DFT-PBEsol gives tetragonal Al₂Ni₄TiSc (P4/mmm, No. 123) an enthalpy of formation of -0.65 eV per atom.